Computed values

Crystal & System & Method & Remark & Most positive stable charge state [e] & Lowest stable charge state [e] \\
\hline
cubic AlAs & $\mathrm{Co_{i}}$ defect & HSE06 & a lower state may be missing; this method missed its lab check & 1 & 0.00 \\